Simulation summary

Calculations on Ta2O3Cl4 (C2/m) with r²SCAN+rVV10 yield a mass per unit volume of 4.47 g/cc, an energy above the convex hull of competing phases of 35 meV per atom and a cohesive energy of 5.71 eV/atom. Calculations on Na2AgF4 (No. 14) with r2SCAN yield a mass per unit volume of 4.08 g/cc, an energy above the convex hull of competing phases of 13 meV per atom and a cohesive energy of 3.48 eV/atom. With r²SCAN+rVV10, we obtain for hafnium disulfide (No. 186) a mass per unit volume of 5.93 g/cc, an energy above the convex hull of competing phases of -83 meV per atom and a cohesive energy of 6.08 eV/atom. In the lab, HfS2 (hexagonal, P-3m1) shows a density of 6 g/cm³. Calculations on Li2MgBi (No. 216) with r2SCAN yield a mass per unit volume of 4.62 g/cc, an energy above the convex hull of competing phases of 213 meV per atom and a density of states at the Fermi level of 0.27 per eV per atom. With r2SCAN, we obtain for gallium phosphate (No. 82) a mass per unit volume of 3.06 g/cc, an energy above the convex hull of competing phases of 7 meV per atom and a cohesive energy of 5.24 eV/atom. In experiments on GaPO4 (α-quartz homeotype, P3121), the density is 3.57 g/cm³ (single crystal, 298 K). With r2SCAN, we obtain for KLaCu2As2 (C2/m) a mass per unit volume of 5.60 g/cc, an energy above the convex hull of competing phases of 27 meV per atom and a cohesive energy of 3.84 eV/atom. Calculations on Gd(OH)2Br (No. 11) with r²SCAN+rVV10 yield a mass per unit volume of 5.93 g/cc, an energy above the convex hull of competing phases of -43 meV per atom and a cohesive energy of 4.89 eV/atom. With PBE, we obtain for BaRh2Si2 (No. 139) a mass per unit volume of 6.41 g/cc, an energy above the convex hull of competing phases of 19 meV per atom, a cohesive energy of 5.35 eV/atom and a density of states at the Fermi level of 0.26 per eV per atom. With r2SCAN, we obtain for LaCeNi4As4 (No. 123) a mass per unit volume of 7.95 g/cc, an energy above the convex hull of competing phases of 36 meV per atom, a cohesive energy of 4.67 eV/atom and a density of states at the Fermi level of 0.74 per eV per atom. With r2SCAN, we obtain for MnCuAl (No. 107) a mass per unit volume of 5.95 g/cc, an energy above the convex hull of competing phases of 77 meV per atom, a cohesive energy of 3.75 eV/atom and a density of states at the Fermi level of 0.46 per eV per atom. With PBE, we obtain for TlBr2 (No. 88) a mass per unit volume of 5.11 g/cc, an energy above the convex hull of competing phases of 9 meV per atom and a cohesive energy of 2.23 eV/atom. With r2SCAN, we obtain for Mn2TlPb2As2 (No. 107) a mass per unit volume of 8.55 g/cc, a cohesive energy of 3.04 eV/atom and a density of states at the Fermi level of 0.246 per eV per atom. Calculations on Y2V2O3Se2 (No. 139) with r2SCAN yield a mass per unit volume of 5.66 g/cc, an energy above the convex hull of competing phases of 78 meV per atom and a cohesive energy of 6.02 eV/atom. With r²SCAN+rVV10, we obtain for CaMgTe2 (No. 129) a mass per unit volume of 4.56 g/cc, an energy above the convex hull of competing phases of 44 meV per atom and a cohesive energy of 3.69 eV/atom. Calculations on NiPS3 (C2/m) with r²SCAN+rVV10 yield a mass per unit volume of 3.33 g/cc, an energy above the convex hull of competing phases of -63 meV per atom and a cohesive energy of 3.96 eV/atom. Calculations on NaP (P212121) with r2SCAN yield a mass per unit volume of 2.11 g/cc, an energy above the convex hull of competing phases of -21 meV per atom and a cohesive energy of 2.74 eV/atom.